At the r²SCAN+rVV10 level, a film of TlF(100) [Pbcm] on TiO2(100) [P4_2/mnm] shows a work of separation W_sep of 0.220 J m-2, a minimum distance across the interface d_min of 3.19 Å and an interface dipole potential of -0.0703 eV.

According to r²SCAN+rVV10, Fm-3m LaSb(100) on Fm-3m HfN(100) has a work of separation W_sep of 1.48 J m-2, a minimum distance across the interface d_min of 2.85 Å and an interfacial contact potential of 1.61 eV.

According to r²SCAN+rVV10, a film of MgO(100) [Fm-3m] on GeTe(11-20) [R3m] has a work of separation W_sep of 0.364 J m-2, a minimum distance across the interface d_min of 3.21 Å and an interface dipole potential of -0.0602 eV.

At the r²SCAN+rVV10 level, a film of PdSe2(001) [Pbca] on MgGeP2(001) [I-42d] shows a work of separation W_sep of 0.586 J m-2, a minimum distance across the interface d_min of 2.60 Å and an interface dipole potential of 0.243 eV.

According to r²SCAN+rVV10, Cr(110) on Nb2C(0001) (anti-CdI2 structure) has a work of separation W_sep of 5.05 J m-2, an adhesion work (no more than twice the surface energy of the metal) of 5.05 J m-2 and an interface distance d_int of 2.39 Å.

At the r²SCAN+rVV10 level, Fm-3m LiCl(100) on P42/nmc HfO2(001) shows a work of separation W_sep of 1.09 J m-2, a minimum distance across the interface d_min of 1.90 Å and an interface dipole potential of -0.921 eV.

According to r²SCAN+rVV10, a film of Zn2SnO4(001) [Imma] [spinel (100)] on ZnIn2Te4(100) [I-4] has a work of separation W_sep of 0.354 J m-2, a minimum distance across the interface d_min of 1.99 Å and an interface dipole potential of -0.377 eV.

According to r²SCAN+rVV10, a film of MgCN2(01-12) [R-3m] on SnO(001) [P4/nmm] has a work of separation W_sep of 0.254 J m-2, a minimum distance across the interface d_min of 3.44 Å and an interface dipole potential of 0.0368 eV.